Calculated properties

MgGaAlSe2Te2 [C2] by vdW-DF → formation energy per atom -0.81 eV per atom
TiNbN2 [I41/amd] by GGA-PBEsol → formation energy per atom -1.55 eV per atom
HfAu<sub>4</sub>Ag [C2/m] by r²SCAN → formation energy per atom -0.32 eV per atom
Ti2AgCuAl2 [P-6m2] by HSE → formation energy per atom -0.20 eV per atom